DFT results

Ga4As3P (P-43m) was studied in r²SCAN, where its directionally averaged hole effective mass (harmonic mean) equals 0.147 m₀.